Simulation summary

| Compound | Space group | Case | Method | Remark | Result |
|---|---|---|---|---|---|
| Gd1 H1 I2 | P63/mmc | - | HSE | without spin-orbit coupling | least vertical distance from the electrons' band to the next, near its edge, in HSE06, up to 5 eV 0.00 eV; mean electron mass within the layers in HSE06 1.65 mₑ |
| Al1 As1 S1 Zn1 | R3m | - | HSE | - | least vertical distance from the electrons' band to the next, near its edge, in HSE06, up to 5 eV 1.35 eV |
| Au1 Ga1 S3 Zn1 | P1 | - | HSE | - | least vertical distance from the electrons' band to the next, near its edge, in HSE06, up to 5 eV 1.27 eV |
| Ag1 In1 Te3 Zn1 | Cm | - | HSE | - | least vertical distance from the electrons' band to the next, near its edge, in HSE06, up to 5 eV 1.54 eV |
| Ga2 Ge1 Se1 | I-42d | - | HSE | - | least vertical distance from the electrons' band to the next, near its edge, in HSE06, up to 5 eV 0.72 eV |
| Au2 Se4 Si1 Sr1 | C2221 | carriers: electrons | HSE | - | least vertical distance from the electrons' band to the next, near its edge, in HSE06, up to 5 eV 0.92 eV |
| orthorhombic ZnSiN2 | Pna21 | - | HSE | - | least vertical distance from the electrons' band to the next, near its edge, in HSE06, up to 5 eV 1.86 eV |
| lithium orthovanadate | Pmn21 | carriers: both | HSE | - | least vertical distance from the electrons' band to the next, near its edge, in HSE06, up to 5 eV 0.00 eV; hole mass in HSE06, in the lightest direction 4.13 mₑ; hole mass in HSE06, in the heaviest direction 5.06 mₑ; assured density-of-states mass of the holes in HSE06 2.90 mₑ; complexity factor of the holes in HSE06 1.3; assured complexity factor of the holes in HSE06 1.0 |
| ZnHfN2 | P3m1 | - | HSE | - | least vertical distance from the electrons' band to the next, near its edge, in HSE06, up to 5 eV 1.78 eV |
| SrAs2S4 | P1 | - | HSE | - | least vertical distance from the electrons' band to the next, near its edge, in HSE06, up to 5 eV 0.50 eV; mean mass of the heavier carrier in HSE06 1.605 mₑ |
| Ga5 P3 Se3 | Pmm2 | - | HSE | - | least vertical distance from the electrons' band to the next, near its edge, in HSE06, up to 5 eV 0.19 eV |
| Ba1 Be2 O4 Zn1 | P-62c | carriers: electrons | HSE | - | least vertical distance from the electrons' band to the next, near its edge, in HSE06, up to 5 eV 0.29 eV |